formula	system	theory	remark	activation barrier for capture of a hole at charge -2, Marcus model [eV]
monoclinic gallium oxide	pair made of a gallium monovacancy and an interstitial hydrogen atom (V_Ga–H_i), Ga site surrounded by 4 O atoms averaging 1.84 Å away, m_tot(q = -1) = 1 μB, m_tot(q = -2) = 0 μB, q = -2 not in its ground-state configuration	DD-r2SCAN	the host also self-traps holes; such barriers missed their lab check, and real ones can be far lower	0.54